DFT results

## cobalt trifluoride (CoF3) (No. 15), double counting: following, kelvin: 600
PBEsol+DMFT at 600 K, paramagnetic results
paramagnetic bandgap E_g calculated with DMFT: 4.2 eV
largest dynamically screened local magnetic moment along a single axis in the paramagnetic phase (DMFT): 3.8 μB
highest DMFT-calculated instantaneous local moment along the quantization axis: 3.83 μB

## NaLi2F3 (sodium lithium fluoride) (No. 36)
r²SCAN results
optical dielectric constant calculated with r2SCAN: 1.78

## tin monosulfide (SnS) (No. 40)
r2SCAN+rVV10 results
density: 5.13 g/cc
crystal binding energy relative to isolated atoms: 3.77 eV per atom
lab value: SnS (Pnma): cohesive energy = 682 kJ/mol (heats of formation); SnS (herzenbergite, Pnma): density = 5.2 g/cm³ (from X-ray cell)

## LuBe2F7 (lutetium beryllium fluoride) (No. 12)
r²SCAN results
cell volume per atom: 19.7 Å³/atom

## B2 potassium chloride
G0W0@r2SCAN results
minimum direct G0W0 band gap (r2SCAN starting point): 8.55 eV
difference between the direct and fundamental band gaps (G0W0 from r2SCAN): 0.25 eV
lab value: KCl (Fm-3m): band gap = 8.7 eV (single crystal, direct)

## IPrS (No. 14)
PBE results
formation energy: -1.79 eV per atom

## BiCaClO2 (No. 11)
r2SCAN+rVV10 results
formation energy: -2.27 eV per atom

## K4ScCr2F12 (potassium scandium chromium fluoride) (No. 109)
r²SCAN results
cell volume per atom: 14.9 Å³/atom

## Be5C4MgSi (No. 160)
HSE06 results
theoretical min. direct gap: 1.99 eV

## Ba2SrIrO6 (Fm-3m)
r²SCAN results
density: 6.87 g/cc
crystal binding energy relative to isolated atoms: 5.31 eV per atom

## yttrium chloride (YCl3) (No. 176)
r²SCAN results
magnetic moment: 0.00 μB/atom

## AgMnF3 (silver manganese fluoride) (No. 62)
r²SCAN results
formation energy: -2.21 eV per atom

## MnTcO3 (manganese technetium oxide) (No. 148)
HSE06 results
formation energy: -1.75 eV per atom

## Br6Ga2ILi (No. 4)
r2SCAN+rVV10 results
formation energy: -1.01 eV per atom

## intermetallic MgHfCu (No. 129)
PBE results
density: 7.95 g/cc
energy relative to the most stable decomposition products: 3 meV atom⁻¹
crystal binding energy relative to isolated atoms: 3.95 eV per atom
D(E_F): 0.34 per eV per atom

## pyrite-type magnesium peroxide
PBE0 results
formation energy: -1.74 eV per atom
lab value: formation enthalpy = -148.9 kcal/mol (298 K)

## SBr4 (P213)
r2SCAN+rVV10 results
theoretical E_gap: 2.44 eV

## HSSc (No. 187)
HSE06 results
theoretical min. direct gap: 1.70 eV

## intermetallic ScIrGa (No. 62)
r²SCAN results
formation energy: -0.94 eV per atom

## LaEu2Pt7B2 (R-3m)
r²SCAN results
largest site-resolved magnetic moment: 6.81 μB
magnetic polarization J: 0.00 T
modulus of the electron spin polarization P(E_F): 0.0 %
lowest energy among non-FM spin configurations, referenced to FM: -1 meV per magnetic atom

## Ag2P2Si (No. 122)
HSE06 results
theoretical min. direct gap: 0.57 eV

## Ta3PdH3 (tantalum palladium hydride) (No. 123)
PBE results
magnetic moment: 0.00 μB/atom

## intermetallic Ho2Au5 (No. 12)
PBE results
remark: 4f moments left out
magnetic moment: 0.00 μB/atom

## K4Cu2Sb3Te8 (R-3m)
r²SCAN results
formation energy: -0.56 eV per atom

## V2AlB2 (vanadium aluminum boride) (No. 65)
r²SCAN results
shear modulus: 182 GPa
Young's modulus (Y): 421 GPa

## potassium hexafluoroaurate (KAuF6) (No. 148)
r²SCAN results
density: 4.98 g/cc
energy relative to the most stable decomposition products: -124 meV atom⁻¹
crystal binding energy relative to isolated atoms: 2.89 eV per atom

## Lu2O2Se (P-3m1)
rev-vdW-DF2 results
density: 9.40 g/cc
energy relative to the most stable decomposition products: -74 meV atom⁻¹

## CaCd2In2P4 (calcium cadmium indium phosphide) (No. 164)
r²SCAN results
magnetic moment: 0.00 μB/atom

## Lu2TeO6 (Aea2)
HSE06 results
cell volume per atom: 12.7 Å³/atom

## Ba2Ac3As4 (barium actinium arsenide) (No. 164)
r²SCAN results
magnetic moment: 0.00 μB/atom

## Cs3LuBr6 (R-3)
r2SCAN0 results
cell volume per atom: 44.0 Å³/atom

## Mg4VO5 (magnesium vanadium oxide) (No. 87)
r²SCAN results
bulk modulus: 172 GPa